Computed values

Task: estimate the revTPSS result for Sc2TaCo5B2 (space group P4/mbm).
Answer: theoretical band gap 0.00 eV

Q: What does band alignment in G0W0 (on r2SCAN's bands) give for the (110) face of Ge2LiN3 (space group Cmc2_1, No. 36) (remark: about 0.4 eV more on a face of like energy)?
A: The ionisation energy by G0W0 is 7.12 eV and the electron affinity by G0W0 is 2.30 eV.